First-principles data

Crystal & Case & Theory & Remark & Gibbs free energy of the product complex relative to the separated reactants at 25 °C [kJ mol⁻¹] \\
\hline
Si-N bond breaking by H2O (aqueous, Si3N4 cluster model Si(NH$_{2}$)$_{2}$F-NHSiH$_{3}$) & no further explicit waters, etchant at 1 mol/L, associative path & DLPNO-CCSD(T)/CBS//B3LYP-D4 plus ωB97M-V/SMD solvation & this method missed its lab check & -19.9 \\